DFT results

Calculations on the WRh(100) surface (space group Pmma) (6.6 Å film) with r2SCAN yield a mean distance to the nearest neighbour of 2.655 Å, a distance between the film's outermost nuclei of 4.368 Å and a shortest distance between two atoms of 2.636 Å.